Computed values

At the VASP (PBEsol, Makov-Payne) level, F at a three-coordinated site next to Si in the polar phase of HfO$_2$ (Δμ(O) = −4.5 eV) (remark: Fermi level 2 eV below the conduction edge) shows a formation energy of -0.265 eV.